{"formula": "Ta3AlC", "sg": "Cmcm", "case": "dilute As solute", "xc": "r2SCAN meta-GGA", "enthalpy of solution of As [eV]": -0.77, "dissolution energy of arsenic at saturation [eV]": 0.27, "As impurity relaxation volume Ω_rel [Å³]": -1.3}
{"formula": "CsCl-type RuSi", "sg": "Pm-3m", "case": "dilute Pd solute", "xc": "r2SCAN meta-GGA", "enthalpy of solution of Pd [eV]": 0.47, "dissolution energy of palladium at saturation [eV]": 0.84, "Pd impurity relaxation volume Ω_rel [Å³]": 3.8}
{"formula": "HgZnSe2", "sg": "P-4m2", "xc": "r²SCAN+rVV10", "computed Eg (direct) [eV]": 0.36}
{"formula": "In2TeSe", "sg": "P-6m2, #187", "xc": "r2SCAN meta-GGA", "minimum site-exchange energy of two unlike atoms [eV]": 1.98}
{"formula": "TlCsSe", "sg": "P4/nmm, #129", "xc": "r²SCAN+rVV10", "density ρ [g/cm^3]": 6.14, "energy relative to competing phases [meV per atom]": 76, "cohesive energy per atom [eV per atom]": 2.81}
{"formula": "BeMgO2", "sg": "Pna21, #33", "case": "(100) surface plane", "xc": "r2SCAN meta-GGA", "surface energy σ [J m-2]": 1.28}
{"formula": "Ho2TeSe2", "sg": "Fddd, #70", "case": "(013) surface plane", "xc": "r²SCAN+rVV10", "remark": "4f levels left out", "ionization potential (IP) [eV]": 5.42}
{"formula": "BiZrO4", "sg": "P-1", "xc": "r2SCAN meta-GGA", "density ρ [g/cm^3]": 7.59, "energy relative to competing phases [meV per atom]": 43, "cohesive energy per atom [eV per atom]": 5.58}
{"formula": "Bi3Au2Na3", "sg": "Cmcm, #63", "case": "(010) surface plane", "xc": "r2SCAN meta-GGA", "electron work function [eV]": 3.31}
{"formula": "Sr2BeO3", "sg": "Cmce", "xc": "HSE06 hybrid DFT", "computed band-gap energy [eV]": 5.56}
{"formula": "Sc2Cu2Ba4O9", "sg": "Fmmm, #69", "case": "(001) surface plane", "xc": "r2SCAN meta-GGA", "surface energy σ [J m-2]": 0.88}
{"formula": "HfScN2", "sg": "R-3m, #166", "xc": "r2SCAN meta-GGA", "density ρ [g/cm^3]": 9.11, "energy relative to competing phases [meV per atom]": -4, "cohesive energy per atom [eV per atom]": 7.13, "electronic DOS g(EF) [per eV per atom]": 0.22}